Computed values

Formula  Case  Method  Remark  Result
C2H5(ads) → C2H4(ads) + H(ads) on the Rh(111) surface  -  harmonic transition-state theory on r2SCAN+rVV10//rev-vdW-DF2  the same calculation in rev-vdW-DF2 missed its lab check on barriers; the slab's lower magnetic state isn't used  log10 of the forward rate coefficient in s⁻¹ at 200 °C 10.0; log10 of the forward rate coefficient in s⁻¹ at 300 °C 10.5; log10 of the forward rate coefficient in s⁻¹ at 400 °C 10.8; log10 of the reverse rate coefficient in s⁻¹ per surface site at 300 °C, for unit coverages of the reacting species 6.0
4H-SiC:Bi (P63mc, [Bi] = 1.0×10²¹ cm⁻³, 2.08% of Si sites)  dopants: neutral and periodic, site: quasi-cubic, neighbors: 4 C, lattice: undoped r2SCAN, site symmetry: 3m, SOC: off  r2SCAN meta-GGA  not checked against measurements  calculated bandgap of the undoped material 2.605 eV